First-principles data

## cubic Ga₂MnTc in Fm3̄m
DFT (PBE) results
theoretical density: 8.63 g cm⁻³
formation energy with respect to competing phases: 91 meV per atom
cohesive energy: 4.08 eV atom⁻¹
electronic density of states at the Fermi level N(EF): 0.51 per eV per atom

## tetragonal F₈PbZr in P422
DFT (r2SCAN) results
theoretical density: 6.59 g cm⁻³
formation energy with respect to competing phases: 74 meV per atom
cohesive energy: 4.53 eV atom⁻¹